## O vacancy with added N near the amorphous ZrO₂/amorphous SiO₂ interface, 0.3 Å into the amorphous ZrO2 from interface 1
TASK results
remark: one site in one model; a metastable level in HSE06; the glass itself may hold the carrier; the defect moves or rebonds away from this site; includes a wider rearrangement of the stack; the same calculation in HSE06 missed its lab check
transition level above valence band of amorphous ZrO2 (+2/+1): 0.50 eV

## an O vacancy with added H near the interface of amorphous ZrO2 on amorphous Al2O3, 0.6 Å into the amorphous ZrO2 from interface 1
r2SCAN meta-GGA results
remark: one site in one model; a metastable level in HSE06; the passivant doesn't stay bonded at the defect; a nearby site is lower; a lower state of another sort isn't counted; includes a wider rearrangement of the stack; its depth differs with its charge; the same calculation in HSE06 missed its lab check
transition level above valence band of amorphous ZrO2 (+2/+1): 1.16 eV